{"compound": "pristine W(110)", "system": "reaction [C5H7O2]* + Mo(NtBu)2(NMe2)2 → NMe2* + [C5H7O2]Mo(NtBu)2(NMe2)* (Mo(NtBu)2(NMe2)2 = bis(tert-butylimido)bis(dimethylamido)molybdenum) at a full inhibitor layer of acetylacetone (enol) (bound by Hacac → C5H7O2* + ½ H2; 2.7 per nm²), 1.48 nm² surface unit cell", "method": "r2SCAN+rVV10", "reacting Mo-O distance at the transition state [Å]": 2.16, "reacting Mo-N distance at the transition state [Å]": 3.09, "reacting N-W distance at the transition state [Å]": 2.96}
{"compound": "free pair of neutral beryllium and gold atoms", "system": "classical trajectories on the repulsive branch of the lowest potential curve found, at the stated c.m. energy", "method": "scalar-relativistic CCSD(T)", "remark": "not checked against measurements", "momentum-transfer cross section (at 100 eV) [Å²]": 2.53, "momentum-transfer cross section (at 300 eV) [Å²]": 1.43, "momentum-transfer cross section (at 1000 eV) [Å²]": 0.659, "momentum-transfer cross section (at 3000 eV) [Å²]": 0.291}
{"compound": "unpassivated, adsorbate-free Si(001) surface, 2×1", "system": "reaction 2 P (top layer) → P2(g) + a dimer vacancy (desorption of a group V dimer) at the two atoms of one dimer (bare P and bare P), surface cell area 2.36 nm²", "method": "r2SCAN+rVV10", "remark": "not checked against measurements; a spin crossing wasn't calculated; its electronic state is in doubt; no saddle was found", "activation barrier [eV]": 5.07}
{"compound": "additional lithium atom in an amorphous Si-rich SiN:H matrix with 13 atomic percent hydrogen", "system": "Fermi energy at midgap", "method": "r²SCAN", "remark": "not checked against measurements; the glass is a bond-switching model", "most stable charge state [e]": 1}
{"compound": "ZnO (P63mc) with Ga on 2.08% of the Zn sites (8.8×10²⁰ cm⁻³)", "system": "periodic array of neutral dopants, at the undoped r2SCAN lattice, no spin-orbit coupling", "method": "HSE06 on r2SCAN geometries", "remark": "not checked against measurements", "Fermi level above the conduction band edge (undoped host with as many electrons in rigid bands) [eV]": 1.011, "density of states at the Fermi level (undoped host with as many electrons in rigid bands) [per eV per cm³]": 1.7e+21}
{"compound": "amorphous SiO2 with 4.1 OH/nm²", "system": "reaction O-H* + MoO2Cl2 → O-MoO2Cl* + HCl at a full inhibitor layer of trimethoxy(phenyl)silane (bound by SiPh(OMe)3 + H* → SiC8H11O2* + CH4O; 2.1 per nm²), less one molecule per cell,, 1.45 nm² surface unit cell, gas-phase pressure of 10 Pa", "method": "transition-state theory on HSE06-D3(BJ)//r2SCAN+rVV10", "remark": "not checked against measurements; one patch of a glass that a learned potential made; the reference layer relaxed to a lower form; the slab has a lower form; with estimated vibrations", "log10 of the net rate per site in s⁻¹, ignoring competing reactions (250 °C)": 0.8, "log10 of the net rate per site in s⁻¹, ignoring competing reactions (400 °C)": 0.5, "log10 of the net rate per site in s⁻¹, ignoring competing reactions (550 °C)": 0.3}
{"compound": "tantalum nitride (TaN)", "space_group": "No. 187", "system": "structure type WC, compressive load ∥ [2-1-10], other σ_ij = 0", "method": "r²SCAN", "volume change (at 12% compressive strain) [%]": -7.6, "volume change (at 14% compressive strain) [%]": -9.0, "volume change (at 16% compressive strain) [%]": -10.2, "volume change (at 18% compressive strain) [%]": -11.6, "volume change (at 20% compressive strain) [%]": -12.8}
{"compound": "amorphous In-Ga-Zn oxide (In:Ga:Zn = 2:3:1)", "system": "O atom (bonded to 3 Ga; 3.65 Å from the defect) at interstitial H (charge +1; as a hydroxyl; nearest metals Ga at 2.6 Å, Zn at 2.6 Å, Ga at 2.6 Å, Ga at 2.9 Å and Ga at 3.3 Å)", "method": "HSE06 on r2SCAN geometries", "remark": "such values missed their lab check; a learned potential made the glass", "quadrupole coupling C_Q of ¹⁷O [MHz]": 6.10}
{"compound": "pristine Cu(111)", "system": "reaction SiH2(NEt2)2 → C8H21N2Si* + H* (by C-H scission; SiH2(NEt2)2 = bis(diethylamino)silane), 1.48 nm² surface unit cell", "method": "r2SCAN+rVV10", "C-H distance at the transition state (a bond that the reaction breaks) [Å]": 1.75, "lower bound on the transition state's imaginary frequency [cm-1]": 723}
{"compound": "amorphous In2O3", "system": "O atom (bonded to 3 In; 1.80 Å from the defect) at interstitial H (charge +1; as a hydroxyl; nearest metals In at 2.6 Å, In at 2.6 Å, In at 2.9 Å, In at 3.0 Å and In at 3.2 Å)", "method": "r²SCAN", "remark": "not checked against measurements; a learned potential made the glass; without the cell's charged background, about 0.2 eV higher per unit of positive charge; with the core hole its sign may differ", "initial-state O 1s binding-energy shift (relative to its element's mean in the defect-free film) [eV]": -0.17, "initial-state O 1s binding-energy shift (relative to the same atom without the defect) [eV]": 0.24}
{"compound": "(3 NH2 + 1 NH3) per 4 top Al atoms on AlN(0001)", "system": "reaction N-H* + Hf(OiPr)4 → N-Hf(OiPr)3* + iPrOH (Hf(OiPr)4 = tetraisopropoxohafnium), 1.00 nm² surface unit cell", "method": "ωB97M-V//r2SCAN+rVV10", "remark": "r2SCAN+rVV10 missed its lab check on barriers; a lower path may exist; crowded by its periodic images; the polar slab has an unscreened field", "activation barrier (from the adsorbed state) [eV]": 0.91, "transition-state energy (relative to the separated reactants) [eV]": -0.66}
{"compound": "gas-phase reaction MnBr3 → MnBr2 + Br", "method": "CCSD(T)//PBE0-D3(BJ)", "remark": "a large T1 diagnostic", "bond dissociation enthalpy at 298 K [kJ/mol]": 104.3}
{"compound": "low-density non-crystalline InGaZnO4 (mass density 5.24 g/cm³)", "system": "O atom (bonded to 2 In and 1 Zn; to 2 In and 2 Zn without the defect; 1.92 Å from the defect) at interstitial H (charge +1; as a hydroxyl; nearest metals Zn at 2.6 Å, Zn at 2.6 Å, In at 2.8 Å, In at 2.9 Å and Ga at 3.2 Å)", "method": "r²SCAN", "remark": "not checked against measurements; a learned potential made the glass; without the cell's charged background, about 0.2 eV higher per unit of positive charge; with the core hole its sign may differ", "initial-state O 1s binding-energy shift (relative to its element's mean in the defect-free film) [eV]": -0.76, "initial-state O 1s binding-energy shift (relative to the same atom without the defect) [eV]": -0.31}
{"compound": "substitutional defect Te_Ga in an unsupported GaTe sheet one monolayer thick", "method": "HSE06", "remark": "not checked against measurements", "formation energy when neutral (from solid Te and solid Ga) [eV]": 2.44, "formation energy when neutral (Ga-rich) [eV]": 3.37, "formation energy when neutral (Te-rich) [eV]": 1.51}
{"compound": "amorphous In-Ga-Zn oxide (In:Ga:Zn = 4:2:3)", "system": "O atom (bonded to 3 In and 1 Zn; 3.39 Å from the defect) at an O vacancy holding two H (charge +2; as one H on metal and a hydroxyl; the missing O was bonded to 3 In; nearest metals In at 2.0 Å, In at 2.2 Å, In at 2.2 Å, Ga at 3.0 Å and Zn at 3.1 Å)", "method": "r²SCAN", "remark": "not checked against measurements; a learned potential made the glass; without the cell's charged background, about 0.2 eV higher per unit of positive charge; with the core hole its sign may differ", "initial-state O 1s binding-energy shift (relative to its element's mean in the defect-free film) [eV]": -0.10, "initial-state O 1s binding-energy shift (relative to the same atom without the defect) [eV]": 0.18}
{"compound": "NiTaB2", "space_group": "No. 62", "system": "after r2SCAN structural relaxation, unit cell with b < a < c", "method": "GGA-PBEsol", "ballistic conductance per area (across the (001) plane) [×10¹⁵ S/m²]": 0.190, "ballistic conductance per area (across the (100) plane) [×10¹⁵ S/m²]": 0.434, "ballistic conductance per area (across the (010) plane) [×10¹⁵ S/m²]": 0.367, "ballistic conductance per area (across the (110) plane) [×10¹⁵ S/m²]": 0.358, "ballistic conductance per area (across the (101) plane) [×10¹⁵ S/m²]": 0.371, "ballistic conductance per area (across the (011) plane) [×10¹⁵ S/m²]": 0.350}
{"compound": "diffusion of the Si vacancy along the (111) twin boundary in MnP-type NiSi", "method": "RPBE", "remark": "not checked against measurements", "segregation energy from the same defect in bulk NiSi (negative if bound) [eV]": -0.25}
{"compound": "Al(N(CH3)2)3Cl* → Al(N(CH3)2)3* + Cl* on the Al-terminated γ-TiAl(110) surface", "method": "harmonic transition-state theory on RPBE//rev-vdW-DF2", "log10 of the forward rate constant in s⁻¹ (200 °C)": 6.4, "log10 of the forward rate constant in s⁻¹ (300 °C)": 7.7, "log10 of the forward rate constant in s⁻¹ (400 °C)": 8.6, "log10 of the backward rate constant in s⁻¹ (300 °C, per site at unit coverages)": 5.6}
{"compound": "free pair of neutral zinc and niobium atoms", "system": "lowest-energy electronic solution found, vs. two non-interacting atoms", "method": "scalar-relativistic PBE0", "remark": "not checked against measurements", "interaction energy (1.3 Å apart) [eV]": 36.34, "interaction energy (1.4 Å apart) [eV]": 24.34, "interaction energy (1.5 Å apart) [eV]": 16.37, "interaction energy (1.6 Å apart) [eV]": 10.97, "interaction energy (1.8 Å apart) [eV]": 4.726, "interaction energy (2 Å apart) [eV]": 1.755}
{"compound": "hafnon (hafnium silicate)", "system": "B dopant on a Si site (BSi), charge +1, spin 1, about C2v symmetry, nucleus: O with 1 B at 1.41 Å and 2 Hf at 2.17 to 2.28 Å, 2.46 Å from the atom with the most spin, mean of 2 alike", "method": "PBEsol on HSE06 geometries", "remark": "a lower, rearranged state exists; another electronic state than HSE06's", "isotropic ¹⁷O hyperfine coupling a [MHz]": -1.59, "axial ¹⁷O hyperfine coupling b (A∥ = a + 2b) [MHz]": 6.87, "quadrupole coupling eQVzz/h of ¹⁷O [MHz]": -2.13, "net spin on the atom (in its Voronoi cell) [electrons]": 0.176}
{"compound": "vapor-phase H2 addition to MoO2F2 producing MoH(O)(OH)F2", "method": "PW6B95-D3(BJ)//ωB97X-D3(BJ)", "remark": "not checked against measurements", "activation enthalpy at 298 K (from separated reactants, singlet path) [kJ/mol]": 160.1}
{"compound": "rhombohedral yttrium oxyfluoride", "system": "interstitial As (As_i)", "method": "DD-RSH-CAM", "remark": "the guest may have taken a host atom's site", "distance from the As atom to its nearest neighbour, O (charge +5) [Å]": 1.66, "distance from the As atom to its nearest neighbour, O (charge +3) [Å]": 1.75, "distance from the As atom to its nearest neighbour, Y (charge -3) [Å]": 2.55}
{"compound": "gas-phase reaction Mo(PhEt)2 → Mo(PhEt) + PhEt", "system": "PhEt: ethylbenzene", "method": "ωB97M-V//PBE0-D3(BJ)", "remark": "not checked against measurements; unsure, as CCSD(T) disagrees", "bond dissociation enthalpy at 298 K [kJ/mol]": 341.3, "Gibbs energy of reaction at 298 K and 1 bar [kJ/mol]": 278, "Gibbs energy of reaction at 500 K and 1 bar [kJ/mol]": 234, "Gibbs energy of reaction at 700 K and 1 bar [kJ/mol]": 191}
{"compound": "gas-phase reaction WF4 + SiH4 → WHF3 + SiH3F", "method": "PBE0-D3(BJ)", "remark": "not checked against measurements; the products need a change of spin; oxidative addition wasn't searched", "activation enthalpy at 298 K (one step, from separated reactants) [kJ/mol]": 44.1, "activation entropy at 298 K and 1 bar (one step, from separated reactants) [J/(mol K)]": -136}
{"compound": "Mo_6 cluster on monolayer MoSe2", "system": "energetically preferred 3D or upright adsorption geometry", "method": "r2SCAN+rVV10", "shortest Mo-Mo distance within the cluster [Å]": 2.36, "shortest distance to a surface Se atom [Å]": 2.44, "net Bader charge on the cluster [e]": 1.24, "net Hirshfeld spin moment on the cluster [μB]": 0.0, "adhesion energy against the free cluster frozen in this shape (positive if bound) [eV]": 5.31}
{"compound": "short-circuited Rh/o-Hf0.5Zr0.5O2/Rh heterostructure (polar Pca2_1 phase, all layers (111)-oriented)", "system": "6 cation planes thick, ordered alloy, fcc Rh strained to fit the film, abrupt single-domain model, polarization counted from cubic fluorite, at the interface that the polarization points away from", "method": "r2SCAN+rVV10", "remark": "not checked against measurements", "areal density of contacts from the film's Hf to the electrode's Rh [per nm²]": 15.5, "shortest length of contacts from the film's Hf to the electrode's Rh [Å]": 2.94, "mean length of contacts from the film's Hf to the electrode's Rh [Å]": 3.39}
{"compound": "SiH3SiH2* → SiH3* + SiH2* on Si-terminated Mo3Si(110)", "method": "optB88-vdW//rev-vdW-DF2", "remark": "not checked against measurements; an adsorbate has partly split", "reaction energy (each species adsorbed separately) [eV]": -0.19}
{"compound": "α-AlF3(01-12) with a single AlF3 ad-unit", "system": "ligand transfer F* + Hacac → acac* + HF, which hands acac to the added Al atom (originally bonded to 5 F), surface unit cell of 1.92 nm²", "method": "RPBE//r2SCAN+rVV10", "remark": "not checked against measurements", "adsorption energy before reaction (negative if bound) [eV]": -0.91, "reaction energy (from the separated reactants to the separated products) [eV]": 0.21, "reaction energy (from the separated reactants to the adsorbed products, before desorption) [eV]": 0.02, "desorption energy of the gaseous product [eV]": 0.20, "reaction energy (from the separated reactants to the separated products, in the surface's lowest form found) [eV]": 0.52}
{"compound": "gaseous Te(CF3)", "system": "name: (trifluoromethyl)tellurium", "method": "PBE0-D3(BJ)//ωB97X-D3(BJ)", "remark": "not checked against measurements", "vertical ionization energy [eV]": 9.37, "adiabatic ionization energy [eV]": 9.18, "vertical electron affinity [eV]": 2.45, "adiabatic electron affinity [eV]": 2.55, "anion vertical detachment energy [eV]": 2.67}
{"compound": "F-43m SiGe containing 8.7×10²⁰ cm⁻³ of Sb_Ge defects (3.7% of Ge sites)", "system": "ordered-alloy model without spin-orbit coupling, periodic arrangement of neutral dopant atoms, undoped bulk r2SCAN cell dimensions", "method": "HSE06 on r2SCAN geometries", "remark": "this method missed its lab check", "Fermi level above the valence band edge [eV]": 1.331, "optical effective mass of the electrons [m_e]": 0.364, "unscreened plasma energy [eV]": 1.81}
{"compound": "dissociation of adsorbed CH3CH2C into adsorbed CH3CHC and H on the Co/Si-terminated CoSi(100) surface", "method": "harmonic transition-state theory on RPBE//rev-vdW-DF2", "log10 of the forward rate constant in s⁻¹ (200 °C)": 6.4, "log10 of the forward rate constant in s⁻¹ (300 °C)": 7.6, "log10 of the forward rate constant in s⁻¹ (400 °C)": 8.5, "log10 of the backward rate constant in s⁻¹ (300 °C, per site at unit coverages)": 8.5}
{"compound": "CHC/t-WSi2(112), Si-terminated surface", "system": "1.24 nm² surface supercell", "method": "r2SCAN+rVV10//rev-vdW-DF2", "remark": "not checked against measurements; the surface itself rearranges", "mean formation energy per adsorbate (0.8 per nm², against CH4(g) and H2(g)) [eV]": 2.58, "mean formation energy per adsorbate (1.6 per nm², against CH4(g) and H2(g)) [eV]": 2.65, "mean formation energy per adsorbate (4.8 per nm², against CH4(g) and H2(g)) [eV]": 3.22, "mean formation energy per adsorbate (6.4 per nm², against CH4(g) and H2(g)) [eV]": 3.26, "mean formation energy per adsorbate (8.0 per nm², against CH4(g) and H2(g)) [eV]": 3.42, "mean formation energy per adsorbate (8.8 per nm², against CH4(g) and H2(g)) [eV]": 3.53}